Simulation summary

According to HSE06, In2Se (indium(I) selenide) [P63/mmc] has a theoretical Eg (with SOC) of 0.00 eV. According to r2SCAN, CaAuZn2Si [I4mm] has a theoretical Eg (with SOC) of 0.00 eV. According to r2SCAN, Sc2Pd6Pt [Fmmm] has a theoretical Eg (with SOC) of 0.00 eV. According to r2SCAN, Ca2Au4InSi3 [P-4m2] has a theoretical Eg (with SOC) of 0.00 eV. At the r2SCAN level, AuZn6Ga12 [R-3] shows a theoretical Eg (with SOC) of 0.00 eV. At the HSE06 level, WFeP8 [P-31c] shows a theoretical Eg (with SOC) of 0.00 eV. At the r2SCAN level, InHfS2 [R-3m] shows a theoretical Eg (with SOC) of 0.00 eV. At the r2SCAN level, Hf2TiIn [P4/mmm] shows a theoretical Eg (with SOC) of 0.00 eV. According to HSE06, Pd2TeSe3 [C2/m] has a theoretical Eg (with SOC) of 0.00 eV. At the HSE06 level, Ca2CuIrN2 [Pmmm] shows a theoretical Eg (with SOC) of 0.00 eV. According to r²SCAN+rVV10, KTl2Pa3S8 [R3m] has a theoretical Eg (with SOC) of 0.00 eV. According to r2SCAN, PtAuSn4 [P4/mmm] has a theoretical Eg (with SOC) of 0.00 eV.